Calculated properties

1. gaseous BHF⁻, anion of: fluorohydridoboron: ωB97M-V//ωB97X-D3(BJ) ground-state multiplicity 1
2. gaseous [CoI2]2: ωB97M-V//PBE0-D3(BJ) (remark: spin-contaminated; a ground state's spin is unsure) spin multiplicity of the ground state 1
3. gaseous Ni(cyclo[C(CHCH3)CHCHCHCH])(EtCp): ωB97M-V//ωB97X-D3(BJ) ground-state multiplicity 2
4. gaseous WCl2⁻, anion of: tungsten dichloride: ωB97M-V//ωB97X-D3(BJ) (remark: a ground state's spin is unsure) ground-state multiplicity 4
5. gaseous W(NH2)⁻, anion of: amidotungsten: ωB97M-V//ωB97X-D3(BJ) ground-state multiplicity 5
6. gaseous IrCl3(NH2), name: amidotrichloroiridium: ωB97M-V//ωB97X-D3(BJ) ground-state multiplicity 2
7. gaseous Mn(OAc)2⁺, cation of: bis(acetato)manganese: ωB97M-V//ωB97X-D3(BJ) ground-state multiplicity 5
8. gaseous Ni(CNMe)⁺, cation of: (methyl isocyanide)nickel: ωB97M-V//ωB97X-D3(BJ) ground-state multiplicity 2
9. gaseous AsHEt⁺, cation of: ethylhydridoarsenic: ωB97M-V//ωB97X-D3(BJ) ground-state multiplicity 1
10. gaseous Nb(OEt), name: ethoxoniobium: ωB97M-V//ωB97X-D3(BJ) ground-state multiplicity 5
11. gaseous NHCl⁺, cation of: chlorohydridonitrogen: ωB97M-V//ωB97X-D3(BJ) (remark: a ground state's spin is unsure) ground-state multiplicity 3
12. gaseous GaMe(OtBu)⁻, anion of: (tert-butoxo)(methyl)gallium: ωB97M-V//ωB97X-D3(BJ) ground-state multiplicity 1